According to HSE06, iron incorporated on the silicon sublattice in zinc-blende SiC (3C polytype, charge 0, spin 2, about C3v symmetry, nucleus: C with 3 Si at 1.86 to 1.89 Å and 1 Fe at 1.97 Å, 1.97 Å from the atom with the most spin, mean of 3 alike) (remark: may be spin-contaminated) has a carbon-13 contact hyperfine coupling of 4.31 MHz, a ¹³C anisotropic hyperfine parameter b (A∥ = a + 2b) of 3.44 MHz, a Voronoi atomic spin population ρ of 0.115 electrons, a s-projected spin magnetization within the atom's PAW sphere of 0.003 electrons and a spin-up minus spin-down p occupation in the atom's PAW sphere of 0.046 electrons.